Computed values

HISS + transition-state theory with a kT/h prefactor gives V_O near the SiO2/Si(001) interface (5.9 Å into the amorphous SiO2 from interface 1, total charge 0, reaction: Si-Si + HF → Si-F + H-Si) (remark: one path at one site in one model; not checked against measurements) a log₁₀ of the forward reaction rate (s⁻¹) including zero-point energy at 125 °C of 3.7, a log₁₀ of the forward reaction rate (s⁻¹) including zero-point energy at 400 °C of 7.7, a log10 of the backward rate constant in s⁻¹, including ZPE correction, at 125 °C of -22.9 and a log10 of the backward rate constant in s⁻¹, including ZPE correction, at 400 °C of -8.1.
HISS + transition-state theory with a kT/h prefactor predicts that V_O near the Si4O5N2/Si(001) interface (0.3 Å into the amorphous Si4O5N2 from interface 1, total charge 0, reaction: Si-Si + H2 → Si-H + H-Si) (remark: one path at one site in one model; not checked against measurements) has a log₁₀ of the forward reaction rate (s⁻¹) including zero-point energy at 125 °C of -5.9, a log₁₀ of the forward reaction rate (s⁻¹) including zero-point energy at 400 °C of 2.0, a log10 of the backward rate constant in s⁻¹, including ZPE correction, at 125 °C of -18.0 and a log10 of the backward rate constant in s⁻¹, including ZPE correction, at 400 °C of -5.1.
r2SCAN + transition-state theory with a kT/h prefactor gives a near-interface dangling-bond defect on a Si atom bonded to three O atoms, in SiO2 on the polar (0001)/(000-1) surfaces of 4H-SiC (4.6 Å into the amorphous SiO2 from interface 1, the Si face, (0001), of 4H-SiC against SiO2, total charge 0, reaction: Si• + HCl → Si-Cl + H) (remark: one path at one site in one model; not checked against measurements) a log₁₀ of the forward reaction rate (s⁻¹) including zero-point energy at 125 °C of 9.0, a log₁₀ of the forward reaction rate (s⁻¹) including zero-point energy at 400 °C of 10.8, a log10 of the backward rate constant in s⁻¹, including ZPE correction, at 125 °C of 5.1 and a log10 of the backward rate constant in s⁻¹, including ZPE correction, at 400 °C of 8.5.
HISS + transition-state theory with a kT/h prefactor gives oxygen vacancy (V_O) close to the interface between amorphous SiO2 and amorphous InGaZnO4 (0.3 Å into the amorphous SiO2 from interface 1, total charge +1, reaction: H in the O vacancy → the vacancy + H on a nearby anion) (remark: one path at one site in one model; not checked against measurements) a log₁₀ of the forward reaction rate (s⁻¹) including zero-point energy at 125 °C of -12.2, a log₁₀ of the forward reaction rate (s⁻¹) including zero-point energy at 400 °C of -1.7, a log10 of the backward rate constant in s⁻¹, including ZPE correction, at 125 °C of -2.5 and a log10 of the backward rate constant in s⁻¹, including ZPE correction, at 400 °C of 4.1.
r2SCAN + transition-state theory with a kT/h prefactor gives an unsaturated bond on a Si atom bonded to three O atoms, close to the interface of SiO2 on Si0.75Ge0.25(110) strained to match Si (4.3 Å into the amorphous SiO2 from interface 2, total charge +1, reaction: Si-H + H on an anion → bare Si + H2) (remark: one path at one site in one model; the same calculation in HSE06 missed its lab check) a log₁₀ of the forward reaction rate (s⁻¹) including zero-point energy at 125 °C of 4.3 and a log₁₀ of the forward reaction rate (s⁻¹) including zero-point energy at 400 °C of 8.0.
LC-ωPBE + transition-state theory with a kT/h prefactor gives a Si dangling bond (backed by two Si and one O) near the interface of HfO2/SiO2 on Si(001) (0.6 Å into the Si from interface 1, the upper (001) face of Si against SiO2, total charge 0, reaction: Si• + H2S → Si-SH + H) (remark: one path at one site in one model; the released atom ends up bonded, not free; more than one step, with one saddle converged; not checked against measurements) a log₁₀ of the forward reaction rate (s⁻¹) including zero-point energy at 125 °C of 7.8, a log₁₀ of the forward reaction rate (s⁻¹) including zero-point energy at 400 °C of 10.1, a log10 of the backward rate constant in s⁻¹, including ZPE correction, at 125 °C of -6.2 and a log10 of the backward rate constant in s⁻¹, including ZPE correction, at 400 °C of 1.9.
LC-ωPBE + transition-state theory with a kT/h prefactor gives a dangling bond of Ge3≡Ge• type near the Ge(001)/GeO2 interface (model 2) (2.3 Å into the Ge from interface 1, total charge 0, reaction: Ge• + H2 → Ge-H + H) (remark: one path at one site in one model; the released atom ends up bonded, not free; not checked against measurements) a log₁₀ of the forward reaction rate (s⁻¹) including zero-point energy at 125 °C of -2.1 and a log₁₀ of the forward reaction rate (s⁻¹) including zero-point energy at 400 °C of 4.2.
r2SCAN+rVV10 + transition-state theory with a kT/h prefactor gives a regular Al-O bond near the interface of amorphous Al2O3 on amorphous In3GaZn2O8 (0.0 Å into the amorphous Al2O3 from interface 1, total charge 0, reaction: among the atoms of Al-O + HF, a step that breaks Zn-O, Zn-O, O-H, O-Al and Al-O and forms Ga-O, Zn-O, Zn-O, Zn-O, O-H and Al-O) (remark: one path at one site in one model; a more direct path may be much lower; may include a change elsewhere in the stack; not checked against measurements) a log₁₀ of the forward reaction rate (s⁻¹) including zero-point energy at 125 °C of 6.9, a log₁₀ of the forward reaction rate (s⁻¹) including zero-point energy at 400 °C of 9.6, a log10 of the backward rate constant in s⁻¹, including ZPE correction, at 125 °C of 4.6 and a log10 of the backward rate constant in s⁻¹, including ZPE correction, at 400 °C of 8.2.
RPBE + transition-state theory with a kT/h prefactor gives oxygen vacancy (V_O) close to the interface between amorphous HfO2 and amorphous SiO2 (model 2) (1.2 Å into the amorphous SiO2 from interface 1, total charge 0, reaction: Si-Si + a free H atom → Si• + H-Si, or a bridge of H) (remark: one path at one site in one model; not checked against measurements) a log₁₀ of the forward reaction rate (s⁻¹) including zero-point energy at 125 °C of 10.8, a log₁₀ of the forward reaction rate (s⁻¹) including zero-point energy at 400 °C of 11.9, a log10 of the backward rate constant in s⁻¹, including ZPE correction, at 125 °C of 7.0 and a log10 of the backward rate constant in s⁻¹, including ZPE correction, at 400 °C of 9.6.
r2SCAN+rVV10 + transition-state theory with a kT/h prefactor gives a near-interface Si dangling-bond defect (two Ge neighbors, one O neighbor) in HfO2/SiO2/strained Si0.75Ge0.25(001) (lattice-matched in plane to Si) (0.4 Å into the Si0.75Ge0.25 from interface 4, the lower (001) face of Si0.75Ge0.25 against SiO2, total charge 0, reaction: Si• + H2O → Si-OH + H) (remark: one path at one site in one model; the released atom ends up bonded, not free; not checked against measurements) a log₁₀ of the forward reaction rate (s⁻¹) including zero-point energy at 125 °C of -6.8 and a log₁₀ of the forward reaction rate (s⁻¹) including zero-point energy at 400 °C of 1.5.
HSE06 + transition-state theory with a kT/h prefactor gives a regular Al-O bond near the interface of amorphous Al2O3 on bixbyite In2O3(001) (2.0 Å into the amorphous Al2O3 from interface 2, total charge 0, reaction: Al-O + H2 → Al-H + H-O) (remark: one path at one site in one model; may include a change elsewhere in the stack; not checked against measurements) a log₁₀ of the forward reaction rate (s⁻¹) including zero-point energy at 125 °C of 9.8, a log₁₀ of the forward reaction rate (s⁻¹) including zero-point energy at 400 °C of 11.3, a log10 of the backward rate constant in s⁻¹, including ZPE correction, at 125 °C of 6.5 and a log10 of the backward rate constant in s⁻¹, including ZPE correction, at 400 °C of 9.4.
r2SCAN + transition-state theory with a kT/h prefactor gives an N dangling bond bonded to two Si, close to the interface of Si3N4 on polar GaN faces (1.8 Å into the amorphous Si3N4 from interface 2, the N face, (000-1), of GaN against Si3N4, total charge +1, reaction: among the atoms of N-H + H on an anion, a step that breaks N-H, N-Si and N-H and forms N-H, N-Si and N-H) (remark: one path at one site in one model; a more direct path may be much lower; more than one step, with one saddle converged; not checked against measurements) a log₁₀ of the forward reaction rate (s⁻¹) including zero-point energy at 125 °C of -5.9, a log₁₀ of the forward reaction rate (s⁻¹) including zero-point energy at 400 °C of 2.0, a log10 of the backward rate constant in s⁻¹, including ZPE correction, at 125 °C of -18.4 and a log10 of the backward rate constant in s⁻¹, including ZPE correction, at 400 °C of -5.4.